r²SCAN+rVV10 with HSE06 band edges predicts that hexagonal SrPd5(0001) on a tetragonal La2Pd2O5(110) substrate (remark: this method failed a lab check: a barrier's change between two metals on one substrate) has an electron barrier of 1.21 eV and a hole barrier of 1.65 eV.
r²SCAN+rVV10 with HSE06 band edges gives cubic LiGa(110) on a monoclinic Al2O3(100) substrate (remark: this method failed a lab check: a barrier's change between two metals on one substrate) an electron barrier of 1.88 eV and a hole barrier of 4.76 eV.